Computed values

Formula  Space group  System  Theory  Remark  Result
gaseous H2NO⁻  -  singlet, anion of: aminoxyl radical  ωB97X-D3(BJ)  -  N partial atomic charge (Hirshfeld) -0.38 e; O partial atomic charge (Hirshfeld) -0.69 e; partial charge per H atom (Hirshfeld) 0.04 e
MgO  -  substitutional zirconium impurity at the magnesium site  DD-RSH-CAM  -  nearest-neighbor Zr-O distance (charge state -1) 2.30 Å; off-center displacement of Zr (charge state -1) 0.00 Å
O elimination from cyclo[CH(O)CH<sub>2</sub>CH<sub>2</sub>CHCHCH<sub>2</sub>CH<sub>2</sub>CH]* on Rh(111) to give cod* + O*  -  cod: 1,5-cyclooctadiene  harmonic transition-state theory on optB88-vdW//rev-vdW-DF2  the same calculation in rev-vdW-DF2 missed its lab check on barriers  log10(k<sub>f</sub>/s⁻¹) at 200 °C 5.4; log10(k<sub>f</sub>/s⁻¹) at 300 °C 6.8; log10(k<sub>f</sub>/s⁻¹) at 400 °C 7.7; log10 of the reverse rate constant in s⁻¹ at 300 °C, per site at unit coverages 1.2
gas-phase dissociative electron attachment e⁻ + Al(OEt) → Al⁻ + OEt  -  -  ωB97M-V//ωB97X-D3(BJ)  not checked against measurements; a structure keeps a stray imaginary mode  thermochemical reaction threshold ΔE(0 K) 4.72 eV
amorphous indium gallium zinc oxide with an atomic ratio of In:Ga:Zn = 5:1:3  -  Zn atom (bonded to 4 O; 2.42 Å from the defect) at interstitial H (charge -1; as a hydroxyl; nearest metals Zn at 2.4 Å, Ga at 2.5 Å, In at 2.6 Å, In at 2.7 Å and In at 2.8 Å)  HSE06 on r2SCAN geometries  such values missed their lab check; a learned potential made the glass; metals trap two of the electrons, and in HSE06 such forms are almost never as stable as charge +1  ⁶⁷Zn NMR quadrupolar coupling parameter C_Q 23.8 MHz
the aqueous cleavage of the Si-N bond of Si(NHSiH3)(OSiH3)(OH)-NHSiH3 (a cluster model of silicon oxynitride) by water  -  3 further explicit waters, in pure water, associative path  r2SCAN-D4/SMD//B3LYP-D4  this method missed its lab check; the change with temperature is unreliable; ωB97M-V's Si-N barriers are far below those from measured etch rates  common logarithm of the transition-state theory (TST) rate per bond per second in pure water at 80 °C 0.5; common logarithm of the transition-state theory (TST) rate per bond per second in pure water at 160 °C 0.9
(0001) surface of β-Si<sub>3</sub>N<sub>4</sub> terminated by NH<sub>2</sub> (6.0 nm⁻²) and NH (6.0 nm⁻²)  -  etch step (*N)2(*NH)TiF + HF(g) + H2O(g) → (*N)2TiF2···*NH2 + H2O(g) (HF adding across the Ti-N back bond (to *NH), with H2O as the proton's relay; Ti in place of the reacting Si atom), simulation cell of 1.50 nm²  r2SCAN+rVV10  -  calculated initial thin-slab band gap including surface states 2.92 eV; calculated E<sub>g</sub> (thin slab with surface states, after the step, any gaseous product desorbed) 2.51 eV
Si(100)-(2×1), with one H on each dimer atom  -  etch step (*Ge)2(*GeH)SiH + HCl(g) → (*Ge)2SiHCl + *GeH2 (HCl breaking the Si-Ge dimer bond; Ge in place of three of the site's Si neighbours), 1.18 nm² cell  HSE06-D3(BJ)//r2SCAN+rVV10  not checked against measurements  binding energy of the reactant on the surface before reaction (negative if bound) -0.16 eV; reaction energy referenced to the separated reactants -0.83 eV
Al<sub>2</sub>O<sub>3</sub>  -  O recoil, corundum structure, PKA coordinated by 4 Al, 190-atom supercell at 0 K, recoil direction [-0.57 1 -0.43 -0.25], 48° from the direction to a bonded neighbor, impact parameter 1.1 Å with the O atom 4.5 Å ahead, single trajectory, PKA energy 32.6 eV  RPBE on r2SCAN geometries  not checked against measurements  stored energy of the relaxed damage 11.08 eV
interstitial N at the coincidence interface of Al<sub>3</sub>Sc(111) with Ta-terminated WC-type TaN(0001)  -  one solute per 0.87 nm² of interface, lattice-matched at 1:4 surface cells with a 0° twist, mismatch strain of -1.6% and -1.6% taken up by TaN  r2SCAN  this method missed its lab check; an idealized interface, with no sites tried inside the TaN; the host has moments that may be an artifact; the conductor would break within itself first  ΔW<sub>sep</sub> per solute atom (Rice-Wang), solute on the TaN fracture surface, negative for embrittlement -1.77 eV; change in interfacial work of separation ΔW<sub>sep</sub> per area, solute on the TaN side after fracture -0.33 J m⁻²
a free-standing (100) film of 6 cation layers cut from monoclinic (P21/c) Hf0.5Zr0.5O2  -  Hf and Zr in alternate planes, with 1 × (O replaced by NH) on each face per 27 Å² cell  HSE06 on r2SCAN+rVV10 geometries  not checked against measurements; sensitive to the arrangement of H; the k-mesh can miss a band edge  bulk-referenced electron affinity (average of the two surfaces) 1.67 eV
gas-phase dissociative ionization e⁻ + HMe-amd → CH3NC(CH3)NH⁺ (rearranged) + CH3 + 2 e⁻  -  parent molecule: N,N'-dimethylacetamidine  PBE0-D3(BJ)//ωB97X-D3(BJ)  -  thermochemical reaction threshold ΔE(0 K) 9.66 eV
N diffusing outward at the W(110) surface  -  1.8 N atoms/nm², from the lowest-energy site at a depth of 2.15–4.3 Å to the lowest-energy site within 2.15 Å below the surface  RPBE + harmonic transition-state theory on rescaled rev-vdW-DF2 geometries and vibrations  -  decadic logarithm of the 200 °C rate coefficient in s⁻¹ 2.1; decadic logarithm of the 300 °C rate coefficient in s⁻¹ 4.0; decadic logarithm of the 400 °C rate coefficient in s⁻¹ 5.3
ZnO  -  substitutional fluorine impurity at the oxygen site, charge state +1, free-carrier scattering neglected, defect concentration 1 × 10²⁰ cm⁻³, directionally averaged  r2SCAN + T-matrix and Boltzmann transport  this method missed its lab check on dopants that give free carriers; the defect's scattering is probably a little low  phonon thermal conductivity at 300 K with mean free paths limited to 20 nm by boundary scattering 9.83 W m-1 K-1; phonon thermal conductivity at 300 K with mean free paths limited to 100 nm by boundary scattering 18.5 W m-1 K-1; phonon thermal conductivity at 300 K with mean free paths limited to 1000 nm by boundary scattering 29.9 W m-1 K-1
clean (10-10)-oriented AlN surface  -  C atom (bonded to 3 H and C) of intact adsorbed EtOH, adsorbate coverage of 1.08 per nm²  r2SCAN on r2SCAN+rVV10 geometries  at best metastable, as a reacted form is lower  Bader charge on C in the ground state -0.02 e; QTAIM charge of C in the presence of the core hole, including the hole's charge -1.12 e; Bader electron gain ΔN of the adsorbate in response to core ionization (overestimates the transferred charge) 0.13
(101) surface of α-cristobalite SiO<sub>2</sub> with a single-silanol density of 4.9 nm⁻²  -  C atom (in C9H24HfN3; bonded to 2 H, N and C; one of 3 alike) of the adsorbed product of the step O-H* + Hf(NEtMe)4 → O-Hf(NEtMe)3* + HNEtMe, adsorbate coverage of 0.61 per nm²  PBEsol ΔSCF on r2SCAN+rVV10 geometries  not checked against measurements; the product may have lower forms  C 1s binding energy shift relative to C bonded to 2 H, N and C in gas-phase Hf(NEtMe)4 -0.02 eV
clean Cu(111)  -  reaction [CHO2]* + HfCl4 → Cl* + [CHO2]HfCl3* at a full inhibitor layer of HCOOH (bound by HCOOH → CHO2* + ½ H2; 6.7 per nm²), A = 1.48 nm² per cell  optB88-vdW//r2SCAN+rVV10  not checked against measurements  energy of the transition state with respect to the separated reactants -1.65 eV; activation energy from the adsorbed state 0.04 eV; reaction energy from the separated reactants to the adsorbed products -2.09 eV
La<sub>2</sub>O<sub>3</sub> glass  -  reaction La-O + HF → La-F + H-O of one molecule with one La-O bond, for one 2.39 Å bond chosen as representative, with 6 O around the La under attack and 4 La around the leaving O, at 91°, 99° and 159° to the bond  rev-vdW-DF2 on r2SCAN+rVV10 geometries  the same calculation in r2SCAN+rVV10 missed its lab check on reaction energies; a learned potential made the glass; other bonds change too; the search is unsure in glasses with a metal; the molecule falls apart with no barrier; the attacked bond doesn't fully break  E(product) − E(empty glass) − E(free molecule) -1.29 eV
fluorinated β-Ga<sub>2</sub>O<sub>3</sub>(010) with 11.6×10¹⁴ F/cm²  -  ligand transfer F* + Al(CH3)3 → CH3* + AlF(CH3)2, which hands CH3 to a top Ga atom (originally bonded to 3 F and 2 O; already with 2 CH3 in place of as many F; already 2.8 Å from its original site), surface area of 1.37 nm² per cell  r2SCAN+rVV10  not checked against measurements; a surface atom is also pulled from its site; the surface is metastable, as it has a lower form  energy of the adsorbed products relative to the separated reactants, before desorption -1.49 eV
amorphous indium gallium zinc oxide with an atomic ratio of In:Ga:Zn = 4:2:3  -  O atom (bonded to 4 In at 2.17 to 2.24 Å), pristine, quenched model 2  HSE06 on r2SCAN geometries  such values missed their lab check; a learned potential made the glass  NQCC C_Q for ¹⁷O -2.22 MHz
fragmentation SiI<sub>3</sub>N(CH<sub>3</sub>)<sub>2</sub>(a) → N(CH<sub>3</sub>)<sub>2</sub>(a) + SiI<sub>3</sub>(a) on (210)-oriented TiSi with silicon termination (axis convention b < c < a)  -  -  harmonic transition-state theory on optB88-vdW//rev-vdW-DF2  the same calculation in rev-vdW-DF2 missed its lab check on barriers; an adsorbate has partly split; only an estimate, as no saddle converged; further bonds break past the saddle  log10 of the reverse rate constant in s⁻¹ at 300 °C, per site at unit coverages -3.3
Lu7Te  Cmcm  r2SCAN structure, axes a < b < c  PBEsol  a lower, magnetic state may exist  average carrier speed at the Fermi level 2.20 ×10⁵ m/s
cubic diamond (C)  -  complex of a substitutional germanium dopant and a substitutional oxygen dopant, most stable geometry for each charge state  DD-r2SCAN  -  relaxation volume of the defect with charge +1, electron chemical potential at the VBM 12.8 Å3; V<sub>rel</sub> (q = +1, E<sub>F</sub> = CBM) 13.7 Å3; min. slope of formation energy vs. (001) biaxial tensile strain across orientational variants of the defect, q = +1, E<sub>F</sub> = VBM -727 meV/%; biaxial strain coefficient of the defect formation energy ((001) plane, tensile positive), highest value over all orientations, charge state +1, Fermi energy at the valence-band edge -561 meV/%; strain sensitivity of the defect formation energy under [110] uniaxial tensile stress, signed minimum over orientations (q = +1, Fermi level at VBM) -465 meV/%; maximum strain derivative of the defect formation energy over orientations, uniaxial tension along [110], charge state +1, Fermi level at the VBM -254 meV/%
InGaZnO<sub>4</sub>  P2/m  complex of a substitutional nitrogen impurity at the oxygen site and a substitutional silicon impurity at the gallium site, ordered cation sublattice, most stable configuration taken separately for each charge state  DD-r2SCAN  the supercell may bias an open shell's anisotropy; not checked against measurements  lowest eigenvalue of the elastic dipole tensor in charge state +1, with the Fermi level at the VBM (positive for lattice expansion) -6.1 eV; intermediate principal component of the defect elastic dipole in charge state +1, Fermi energy at the valence-band maximum, positive for a defect that expands the host -3.3 eV; highest principal component of the elastic dipole tensor, P<sub>max</sub> (charge state +1, Fermi level at the valence band maximum, positive for expansion of the host) 5.0 eV
interstitial O in amorphous In-Ga-O with an In/Ga atomic ratio of 1/2  -  charge -2, as an oxide ion, with O bonded to Ga at 1.98 Å, Ga at 2.08 Å, In at 2.21 Å, In at 2.46 Å  r2SCAN  a learned potential made the glass  highest harmonic vibrational frequency of the defect atoms (host fixed) 476 cm-1; Bader charge of that O -1.32 e
two-atom system of uncharged Co and Ir in free space  -  lowest electronic state found, classical scattering, repulsive part of the potential, Ir projectile on a stationary Co target, lab-frame energy  scalar-relativistic r2SCAN  not checked against measurements  nuclear stopping cross section at 426 eV 618 eV Å²; nuclear stopping cross section at 1278 eV 1230 eV Å²; nuclear stopping cross section at 4262 eV 2410 eV Å²; nuclear stopping cross section at 12785 eV 4080 eV Å²
reaction MoH<sub>2</sub>F<sub>4</sub>⁺(g, rearranged) → MoH<sub>2</sub>F<sub>3</sub>(g) + F⁺(g)  -  -  ωB97M-V//ωB97X-D3(BJ)  not checked against measurements  reaction energy for dissociation at 0 K 12.83 eV
SiOₓ glass (x = 1.75, simulated as Si<sub>40</sub>O<sub>70</sub>)  -  reaction Si-Si + H2O → Si-OH + H-Si of one molecule with one Si-Si bond, at one 2.29 Å bond picked for a low transition state and as typical, with the attacked Si bonded to 3 O and 1 Si, and the leaving Si to 3 O and 1 Si at angles of 100°, 109° and 120° to the bond, with the molecule beside it, before it reacts  r2SCAN+rVV10  the glass is a bond-switching model  attacked-Si Bader charge 2.70 e; Bader charge on the leaving Si atom 2.23 e; Bader effective charge of the O atom originating from the molecule -1.29 e; AIM charge on the hydrogen atom being transferred 0.65 e
surface reaction Ti(NH<sub>3</sub>)Cl<sub>4</sub>_ads → Ti(NH<sub>2</sub>)Cl<sub>4</sub>_ads + H_ads on TiN(100), N/Ti termination  -  -  optB88-vdW//rev-vdW-DF2  this method puts whole depositions too far uphill  reaction energy with each species adsorbed separately 0.81 eV
Si<sub>32</sub>P<sub>4</sub>O<sub>74</sub> model of phosphosilicate glass with one phosphorus atom per eight silicon atoms  -  one triplet O2 molecule, bottleneck of a single cell, ring of 9 Si + 1 P + 10 O, center 1.44 Å from nearest unperturbed host atom, min. contact O–O 2.55 Å  r2SCAN on r2SCAN+rVV10 geometries  not checked against measurements; the glass is a bond-switching model; the search can miss sites where the gas takes an electron or reacts  bottleneck energy of the easiest permeation path through the glass, relative to the permeant in vacuum 0.98 eV; overall diffusion barrier along the optimal minimum-energy path (MEP) through the glass, referenced to the lowest-energy site 1.12 eV
adatom of O on free-standing monolayer ZrNCl (β)  -  -  r2SCAN+rVV10  one charge is never the lowest in HSE06 (negative U); such values missed their lab check  (−1/−2) defect level above the top of the valence band 2.32 eV; (−1/−2) defect level below the bottom of the conduction band -0.13 eV; absolute (-1/-2) transition level (vacuum level = 0) -4.62 eV
clean Ru(0001)  -  band of the antisymmetric C-H stretch of CH3 bonded to C (2 modes per cell) at the reacting site after the step EtSH → SEt* + H* (EtSH dissociates at a bond to H), in-plane cell area of 1.0 nm²  PBEsol  not checked against measurements; the product may have lower forms  surface-normal component of the infrared intensity per cell 2.3 km/mol